| compound | symmetry | system | theory | result | experimental value |
|---|---|---|---|---|---|
| TiBiFe2O6 | R3 | +3% biaxial strain in the (0001) plane | PBEsol | volume 11.5 Å³/atom | - |
| SbB2N3 | P3m1 | on the lattice of AlB2N3 | WC | density of states within about 0.4 eV of the Fermi level 0.103 states/eV per atom | - |
| HfGeSi2O8 | Imm2 | +2% biaxial strain in the (001) plane, other dimensions held | GLLB-SC | electron effective mass 0.41 m_e | - |
| Sn2PbSi2 | R3m | - | PBEsol | density of states within about 0.2 eV of the Fermi level 0.113 states/eV per atom | - |
| B4SbAs3 | P-43m | - | PBEsol | volume 14.7 Å³/atom | - |
| CuLaO3 | R-3c | - | LDA | calculated band gap 0.00 eV | - |
| CuAu-ordered In0.5Ga0.5Sb | - | - | PBEsol | energy relative to the P3m1 structure -15.19 meV/atom | - |
| titanium nickelide | Pmma | at 9 GPa | PBEsol | density 7.161 g/cm³; mean distance to the nearest neighbour 2.500 Å; shortest distance from Ni to another atom 2.500 Å | TiNi (phase not stated) at ambient pressure: density 6450 kg/m³ |
| ZrHf2O6 | P-3m1 | - | r²SCAN | formation energy -3.81 eV/atom | - |
| tetragonal GaMn3 | - | - | revPBE | formation energy -0.14 eV/atom | - |
| ReSSe | P63mc | - | PBE+D3(BJ) | lowest optical phonon at the zone centre (negative if imaginary) 24.93 cm⁻¹ | - |
| VTaO4 | P-421m | - | PET-OMat-S (machine-learned potential) | lowest optical phonon at the zone centre (negative if imaginary) 123.6 cm⁻¹ | - |
| ZnIn2S4 | I-4 | - | PBEsol | hole mass (harmonic mean over directions) 0.382 m_e | - |
| TiZrHfSiO8 | P2 | -1% biaxial strain in the (100) plane | PBEsol | volume 11.8 Å³/atom | - |
| ordered HfSe1.25Te0.75 | Cm | Cm order with 33% unlike pairs | optB88-vdW | calculated band gap 0.00 eV | - |
| In4AlP5 | R3m | - | SevenNet-0+D3(BJ) (machine-learned potential) | shear modulus (Hill average) 27.48 GPa; Young's modulus (Hill average) 72.58 GPa; elastic constant C11 106.4 GPa; elastic constant C12 49.71 GPa; elastic constant C13 45.18 GPa; elastic constant C33 113.7 GPa | - |